DFT results

r²SCAN predicts that Zr3C (space group Pnma, #62) (remark: the magnetic order is undecided) has a largest atomic moment of 0.09 μB, a magnetisation of 0.09 T and a size of the spin polarisation at Fermi level of 4 %. r²SCAN gives YTiN (space group P-421m, #113) (remark: the magnetic order is undecided) a largest atomic moment of 0.47 μB, a magnetisation of 0.05 T, a size of the spin polarisation at Fermi level of 3 % and a lead of parallel spins over the best other order of 0.0 meV per magnetic atom. r²SCAN+U gives LuMnO2(BO3) (space group P-1, #2) a largest atomic moment of 2.54 μB, a magnetisation of 0.00 T and a lead of parallel spins over the best other order of -9.9 meV per magnetic atom. r²SCAN+U predicts that MnFeF5 (space group Pmma) has a largest atomic moment of 4.06 μB, a magnetisation of 0.00 T and a lead of parallel spins over the best other order of -84.3 meV per magnetic atom. r²SCAN+rVV10 predicts that IrV2O7 (space group Cmmm) (remark: the magnetic order is undecided) has a largest atomic moment of 0.10 μB, a magnetisation of 0.01 T and a size of the spin polarisation at Fermi level of 60 %. r²SCAN gives CaLa2Fe3Ru3Si6 (space group I-4m2, #119) a largest atomic moment of 2.46 μB, a magnetisation of 0.00 T, a size of the spin polarisation at Fermi level of 0.00 % and a lead of parallel spins over the best other order of -53 meV per magnetic atom. r²SCAN predicts that Ta4WFe (space group P-3m1, #164) has a largest atomic moment of 2.11 μB, a magnetisation of 0.00 T, a size of the spin polarisation at Fermi level of 0.00 % and a lead of parallel spins over the best other order of -32 meV per magnetic atom. r²SCAN gives BaCo4Pt2 (space group P-3, #147) (remark: the magnetic order is undecided) a largest atomic moment of 2.03 μB, a magnetisation of 0.71 T, a size of the spin polarisation at Fermi level of 62 % and a lead of parallel spins over the best other order of 0.0 meV per magnetic atom. r²SCAN predicts that Cu2CrO5 (space group C2/c) has a largest atomic moment of 0.57 μB, a magnetisation of 0.00 T and a lead of parallel spins over the best other order of -49 meV per magnetic atom. r²SCAN gives Nb2V3Sb4 (space group C2/m, #12) a largest atomic moment of 1.34 μB, a magnetisation of 0.00 T and a size of the spin polarisation at Fermi level of 0.00 %. r²SCAN predicts that MgVSiO4 (space group Pnma, #62) has a largest atomic moment of 2.19 μB, a magnetisation of 0.00 T and a lead of parallel spins over the best other order of -148 meV per magnetic atom. r²SCAN predicts that Ti3Mn2CuO (space group Imm2, #44) (remark: the magnetic order is undecided) has a largest atomic moment of 3.17 μB, a magnetisation of 0.22 T, a size of the spin polarisation at Fermi level of 4 % and a lead of parallel spins over the best other order of -18 meV per magnetic atom. r²SCAN+U+rVV10 gives Mn2PtO6 (space group P-31m, #162) a largest atomic moment of 2.71 μB, a magnetisation of 0.00 T and a lead of parallel spins over the best other order of -15 meV per magnetic atom. GGA-PBEsol gives Fe6Al2C (space group Fm-3m) a largest atomic moment of 1.52 μB, a magnetisation of 1.17 T and a size of the spin polarisation at Fermi level of 38 %. r²SCAN+rVV10 gives CrIr2O7 (space group P21/c) (remark: the magnetic order is undecided) a largest atomic moment of 1.34 μB, a magnetisation of 0.00 T, a size of the spin polarisation at Fermi level of 0.00 % and a lead of parallel spins over the best other order of -3 meV per magnetic atom. r²SCAN+rVV10 gives GeTaSe4 (space group Pm, #6) a largest atomic moment of 0.37 μB, a magnetisation of 0.00 T, a size of the spin polarisation at Fermi level of 0.00 % and a lead of parallel spins over the best other order of -35 meV per magnetic atom.